DFT results

Calculations on Co4GaLu (space group F-43m, cubic) with PBEsol+DMFT yield a largest lasting moment of a d shell in the paramagnet of 0.601 μB, a largest instantaneous moment of a d shell of 1.536 μB and a mass enhancement of the quasiparticles of 1.991.